Computed values

At the r2SCAN level, orthorhombic Ca$_{3}$C$_{3}$Br$_{2}$ (Cmcm) shows an electron effective mass of 0.64 m_e.
At the r2SCAN+U level, monoclinic WCs$_{3}$Cl$_{2}$F$_{6}$ (C2/m) shows a site moments (W) of 0.44 μB.
At the r2SCAN+rVV10 level, tetragonal AuLaSb$_{2}$ (P4/nmm) shows a states at the Fermi level of 0.24 per eV per atom.
According to r2SCAN+U+rVV10, rhombohedral Mn$_{3}$GeCl$_{8}$ (R$\bar{3}$m) has a volume of 23.5 Å³/atom.